Formula	Symmetry	Method	Remark	Result
Sr₂H₂O₂ClBr	P3m1	SevenNet-0 (machine-learned potential)	-	second-order elastic constant C44 9.45 GPa; Poisson's ratio νH in the Hill approximation 0.313; longitudinal sound velocity vl (polycrystalline) 3.854 km s⁻¹; transverse sound velocity vt of the polycrystalline aggregate 2.010 km s⁻¹; θD^el 246.3 K
SrPdF₆	R3̄m	PET-MAD-S 1.6+D3(BJ) (machine-learned potential)	-	second-order elastic constant C44 34.06 GPa; Poisson's ratio νH in the Hill approximation 0.328; longitudinal sound velocity vl (polycrystalline) 4.573 km s⁻¹; transverse sound velocity vt of the polycrystalline aggregate 2.316 km s⁻¹; θD^el 329.2 K
Ga5P3Sb2	I-4m2	PET-OMAD-S (machine-learned potential)	-	second-order elastic constant C44 45.98 GPa; Poisson's ratio νH in the Hill approximation 0.269; empirically estimated Vickers hardness 5.343 GPa; longitudinal sound velocity vl (polycrystalline) 4.779 km s⁻¹; transverse sound velocity vt of the polycrystalline aggregate 2.685 km s⁻¹; θD^el 312.0 K
TaNb₃Ti₂C₃	P3m1	PET-MAD-S 1.6 (machine-learned potential)	-	second-order elastic constant C44 25.48 GPa; Poisson's ratio νH in the Hill approximation 0.372; longitudinal sound velocity vl (polycrystalline) 5.719 km s⁻¹; transverse sound velocity vt of the polycrystalline aggregate 2.578 km s⁻¹; θD^el 361.5 K
CaAl₂La	Fm3̄m	HISS	-	second-order elastic constant C44 57.47 GPa; Poisson's ratio νH in the Hill approximation 0.208; longitudinal sound velocity vl (polycrystalline) 5.022 km s⁻¹; transverse sound velocity vt of the polycrystalline aggregate 3.048 km s⁻¹; θD^el 336.2 K
ordered Ta₀.₅Nb₀.₅Mo₂	P3̄m1	PET-OMat-S (machine-learned potential)	-	second-order elastic constant C44 99.30 GPa; Poisson's ratio νH in the Hill approximation 0.335; longitudinal sound velocity vl (polycrystalline) 5.564 km s⁻¹; transverse sound velocity vt of the polycrystalline aggregate 2.769 km s⁻¹; θD^el 363.2 K
Hf₃Rh₂Cu	P4/mmm	SevenNet-l3i5 (machine-learned potential)	doubtful: it relaxed to a cell whose proportions differ from the given one's by over 8%	second-order elastic constant C44 31.92 GPa; Poisson's ratio νH in the Hill approximation 0.431; longitudinal sound velocity vl (polycrystalline) 3.850 km s⁻¹; transverse sound velocity vt of the polycrystalline aggregate 1.337 km s⁻¹; θD^el 174.8 K
HfTa₅C₆	P3̄m1	PET-OMat-S (machine-learned potential)	-	second-order elastic constant C44 216.8 GPa; Poisson's ratio νH in the Hill approximation 0.244; longitudinal sound velocity vl (polycrystalline) 6.226 km s⁻¹; transverse sound velocity vt of the polycrystalline aggregate 3.621 km s⁻¹; θD^el 531.2 K